Formula & Case & Theory & Remark & Result \\
\hline
SiCl4 adsorbed on Mo(110) & - & r2SCAN+rVV10//rev-vdW-DF2 & the same calculation in rev-vdW-DF2 missed its lab check & E_ads (negative if bound) -0.76 eV; formation energy relative to HCl(g), SiH4(g) and H2(g) -4.09 eV \\
ZrCp(NMe2)3 adsorbed on TiN(111), with a full layer of NH in the places of the next N & adsorbed as the whole molecule, 0.68 per square nanometre & r2SCAN+rVV10 & not checked against measurements; an idealized termination & adsorption energy E_ads (negative = exothermic) -0.89 eV \\
PH3 adsorbed at the bare (-111) face of monoclinic HfO2 & adsorbed as the whole molecule, 0.76 per square nanometre & HSE06-D3//r2SCAN+rVV10 & not checked against measurements & adsorption energy E_ads (negative = exothermic) -0.86 eV \\
N2 adsorbed on H-terminated Si(100)-(2×1) with one H per dimer atom & adsorbed as the whole molecule, 0.85 per square nanometre & r2SCAN+rVV10 & not checked against measurements & adsorption energy E_ads (negative = exothermic) -0.10 eV \\
H2O adsorbed on CO-precovered Ru(0001) with 9.8 CO per nm² & A = 1.02 nm² & RPBE//rev-vdW-DF2 & the same calculation in rev-vdW-DF2 missed its lab check on clean surfaces & E_ads (negative if bound) -0.27 eV; change in adsorbate binding energy from the clean surface (positive = weakened, negative = strengthened) -0.10 eV \\
HBr on hydroxylated α-quartz SiO2(0001) with 9.7 geminal (Q2) silanols per nm² & adsorbed as the whole molecule, 0.70 per square nanometre & rev-vdW-DF2//r2SCAN+rVV10 & the same calculation in r2SCAN+rVV10 missed its lab check & adsorption energy E_ads (negative = exothermic) -0.21 eV \\
H2S adsorbed on AlN(0001), with NH2 on three in four of the top Al atoms and NH3 on the rest & coverage 1.00 per nm², intact & RPBE-D3//r2SCAN+rVV10 & not checked against measurements; the slab has an unscreened polarization field & adsorption energy E_ads (negative = exothermic) -0.28 eV \\
cyclo[CH(SiCl3)CHCHCHCH] adsorbed on Sc/Si-terminated ScSi(010) (axes c < a < b) & - & RPBE//rev-vdW-DF2 & the same calculation in rev-vdW-DF2 missed its lab check; some starts fell apart, so it may be short-lived & E_ads (negative if bound) -0.27 eV; ΔE_form (ref. HCl(g), SiH4(g), CH4(g), H2(g)) 4.24 eV \\
TMCS on bare Pt(111) & adsorbed as the whole molecule, 0.94 per square nanometre & vdW-DF2 & the same calculation in r2SCAN+rVV10 missed its lab check; at best metastable, as a reacted form is lower in r2SCAN+rVV10 & adsorption energy E_ads (negative = exothermic) -0.51 eV \\
SiMe3Cl adsorbed on fluorinated α-Al2O3(0001), with 15.3 bridging F per nm² & adsorbed as the whole molecule, 0.73 per square nanometre & RPBE-D3//r2SCAN+rVV10 & not checked against measurements & adsorption energy E_ads (negative = exothermic) -0.34 eV \\
N2H4 coadsorbed with acac on Rh(111) (acac preadsorbed at 1.9 nm⁻²) & 1.57 nm² cell, acac: acetylacetonate & RPBE//rev-vdW-DF2 & the same calculation in rev-vdW-DF2 missed its lab check on clean surfaces & E_ads (negative if bound) -0.78 eV \\
Co(0001) with adsorbed SiH4 & - & rev-vdW-DF2 & this method missed its lab check; some starts fell apart, so it may be short-lived & E_ads (negative if bound) -1.90 eV \\